{"compound": "ordered In0.4Ga0.6P", "space_group": "Cm", "method": "PET-OMat-S (machine-learned potential)", "lowest q = 0 optical phonon frequency ν_opt (minus sign if imaginary) [cm-1]": 61.49}
{"compound": "C3H5N3O8", "space_group": "Cmc21", "system": "at 4 GPa", "method": "r2SCAN+D3(BJ)", "lowest q = 0 optical phonon frequency ν_opt (minus sign if imaginary) [cm-1]": 38.37}
{"compound": "ordered AlSe0.5S0.5", "space_group": "Cm", "method": "rev-vdW-DF2", "lowest q = 0 optical phonon frequency ν_opt (minus sign if imaginary) [cm-1]": 138.1}
{"compound": "NbCoNiCu intermetallic", "space_group": "Pmmm", "method": "HSE06", "lowest q = 0 optical phonon frequency ν_opt (minus sign if imaginary) [cm-1]": 139.2}
{"compound": "Pd2Ge3", "space_group": "P63/mmc", "method": "PBEsol", "lowest q = 0 optical phonon frequency ν_opt (minus sign if imaginary) [cm-1]": 38.66}
{"compound": "HfTiLiCuSn4", "space_group": "Pmm2", "method": "PET-OMat-S (machine-learned potential)", "lowest q = 0 optical phonon frequency ν_opt (minus sign if imaginary) [cm-1]": 60.88}
{"compound": "magnesium chloride MgCl2", "system": "ultrathin sheet, biaxial strain ε_∥ = +0.5%", "method": "LDA", "lowest q = 0 optical phonon frequency ν_opt (minus sign if imaginary) [cm-1]": 159.9}
{"compound": "Cs2MoI6", "space_group": "P-3m1", "method": "PBEsol", "lowest q = 0 optical phonon frequency ν_opt (minus sign if imaginary) [cm-1]": 27.81}
{"compound": "CO2", "space_group": "P42/mnm", "method": "CHGNet 0.3.0+D3(BJ) (machine-learned potential)", "lowest q = 0 optical phonon frequency ν_opt (minus sign if imaginary) [cm-1]": 50.35}
{"compound": "Zr6FeCu5 intermetallic", "space_group": "Immm", "method": "PET-OMat-S (machine-learned potential)", "lowest q = 0 optical phonon frequency ν_opt (minus sign if imaginary) [cm-1]": 15.94}
{"compound": "Co4RuNi intermetallic", "space_group": "P-6m2", "method": "PBEsol", "lowest q = 0 optical phonon frequency ν_opt (minus sign if imaginary) [cm-1]": 85.58}
{"compound": "CLiNO", "space_group": "R3m", "method": "PBEsol", "lowest q = 0 optical phonon frequency ν_opt (minus sign if imaginary) [cm-1]": 88.81, "average ε_∞": 2.582, "zero-frequency electronic refractive index (directional average)": 1.607, "signed birefringence (n_ε − n_ω)": 0.332}